DFT results

Formula & Space group & Method & a-axis length [Å] & Cell length c [Å] & Mass per unit volume [g/cm³] & Mean nearest-neighbour distance [Å] \\
\hline
Mg₅Zn₂O₇ & R3̄m & DFT (PBEsol) & 2.994 & 51.15 & 4.571 & 2.106 \\